DFT-LDA predicts that MgCd3Se2S2 (space group Cmm2) has an average volume per atom of 25 Å^3/atom. MACE-MPA-0 (machine-learned potential) gives trigonal NbTiZrN3 (space group P3m1, No. 156) a C44 of 155.1 GPa, a Poisson's ratio (Hill) of 0.313, a longitudinal wave velocity of the polycrystalline aggregate of 7.792 km/s, a polycrystalline transverse sound velocity of 4.067 km/s and a θ_D from elastic constants of 610.8 K. GGA-PBEsol predicts that orthorhombic CoTaZrSi2 (space group F222, No. 22) has a net spin moment of 0.3 Bohr magnetons per atom. r2SCAN meta-GGA predicts that rhombohedral PbHgF6 (space group R-3, No. 148) has an ε_s of 9.